DFT results

When BaZnSi (P6_3/mmc, no. 194) (crystal structure from r2SCAN) is calculated with DFT (r2SCAN), the product ρλ of resistivity and mean free path (constant mean free path, along a) is 44.7 ×10⁻¹⁶ Ω m², the product ρλ of resistivity and mean free path (constant mean free path, along c) is 112 ×10⁻¹⁶ Ω m² and the product ρλ of resistivity and mean free path (constant mean free path, from the conductivity's mean over directions) is 55.9 ×10⁻¹⁶ Ω m².
We ran r²SCAN with spin–orbit coupling on L11 silver antimony ditelluride (crystal structure from r2SCAN) (remark: without dispersion, so weakly bound layers or chains may lie too far apart; the lattice has imaginary phonons at 295 K in one or more functionals) and found that its product ρλ of resistivity and mean free path (constant mean free path, along a) is 46.6 ×10⁻¹⁶ Ω m², its product ρλ of resistivity and mean free path (constant mean free path, along c) is 47.8 ×10⁻¹⁶ Ω m² and its product ρλ of resistivity and mean free path (constant mean free path, from the conductivity's mean over directions) is 47.0 ×10⁻¹⁶ Ω m².
We ran hybrid DFT (HSE06) on WCoP (Pnma, no. 62) (r²SCAN geometry, b < a < c setting) and found that its product ρλ of resistivity and mean free path (constant mean free path, along a) is 55.3 ×10⁻¹⁶ Ω m², its product ρλ of resistivity and mean free path (constant mean free path, along b) is 15.5 ×10⁻¹⁶ Ω m², its product ρλ of resistivity and mean free path (constant mean free path, along c) is 26.0 ×10⁻¹⁶ Ω m² and its product ρλ of resistivity and mean free path (constant mean free path, from the conductivity's mean over directions) is 24.7 ×10⁻¹⁶ Ω m².
When Ni2ZnGe (Fm-3m) (r2SCAN structure) is calculated with r²SCAN with spin–orbit coupling, the product ρλ of resistivity and mean free path (constant mean free path) is 7.19 ×10⁻¹⁶ Ω m².